{"compound": "C4 Ge1 Si5", "space_group": "Cm, no. 8", "method": "PBE", "lattice constant a [Å]": 5.595, "lattice constant b [Å]": 16.56, "lattice constant c [Å]": 3.160}
{"compound": "As3 Ga2 In1", "space_group": "Imm2, no. 44", "system": "(100) slab, 4.1 Å slab", "method": "LDA", "ionization energy [eV]": 5.36}
{"compound": "C4 Ta3 Ti1", "space_group": "Pmmm, no. 47", "system": "Sc incorporated on the Ta sublattice (site 2 of 2), 1 out of 12", "method": "r2SCAN", "density of states within about 0.4 eV of the Fermi level [states/eV per atom]": 0.275}
{"compound": "Al2 Ti1", "space_group": "Cmmm, no. 65", "system": "(100) slab, 9.8 Å slab", "method": "r2SCAN+D3(BJ)-ATM", "density of states within about 0.2 eV of the Fermi level [states/eV per atom]": 0.575}
{"compound": "zinc-blende ZnS", "space_group": "F-43m, no. 216", "system": "neutral S vacancy defect, 32-atom supercell, S-rich conditions", "method": "PBEsol", "defect formation energy [eV]": 3.78}
{"compound": "C1 N2 Ta6", "space_group": "P312, no. 149", "system": "neutral O at an interstitial site, relative to the pure elements, supercell of 27 atoms", "method": "PBE", "defect formation energy [eV]": -1.22}
{"compound": "Cu1 O6 Pb2 Te1", "space_group": "I4/m, no. 87", "system": "F incorporated on the O sublattice (1-fold site), 1 out of 30", "method": "r2SCAN", "substitution energy [eV]": -1.76}
{"compound": "body-centered cubic tin", "method": "LDA", "theoretical band gap [eV]": 0.00, "measured": "Sn (α, Fd-3m): band gap 0.0 eV (300 K)"}
{"compound": "Hf5C2N3", "space_group": "C2/m", "system": "P substituting for N (site 2 of 2), 1 in 9", "method": "PBE", "density of states within about 0.4 eV of the Fermi level [states/eV per atom]": 0.251}
{"compound": "Pt1 Si2 Zr1", "space_group": "Pmc2_1, no. 26", "method": "PET-OMat-S (machine-learned potential)", "remark": "doubtful: it relaxed to a cell whose proportions differ from the given one's by over 8%", "energy of formation [eV/atom]": -0.60}
{"compound": "Bi2 Ca1 Mg2", "space_group": "P-3m1, no. 164", "system": "In incorporated on the Mg sublattice, 1 out of 12", "method": "PET-OMat-S (machine-learned potential)", "substitution energy [eV]": 0.94}
{"compound": "Cd6 Hg1 Se8 Zn1", "space_group": "P1, no. 1", "method": "revTPSS", "remark": "doubtful: it includes the strain energy of another functional's geometry", "energy of mixing from Cd3ZnSe4 and Cd3HgSe4 in the Pc structure [meV/atom]": -0.466}
{"compound": "Sb4Se3Te3", "space_group": "Pm", "system": "sheet, 1 layer", "method": "PBE+D3(BJ)", "energy of formation [eV/atom]": -0.08}
{"compound": "Nb2O5 (niobium pentoxide)", "space_group": "Pmmn, no. 59", "system": "(010) slab, 6.4 Å slab", "method": "PBEsol", "mean distance to the nearest neighbour [Å]": 1.851, "distance between the film's outermost nuclei [Å]": 4.570, "shortest distance between two atoms [Å]": 1.791}
{"compound": "Ni1 Re3", "system": "(0001)-oriented film, thickness ~9 Å, Co replacing the outermost Ni atoms", "method": "PW91", "net moment [μB/atom]": 0.09}
{"compound": "Ir1 Mo1 O8 Ru2", "space_group": "Pm, no. 6", "method": "LDA", "net moment [μB/atom]": 0.02}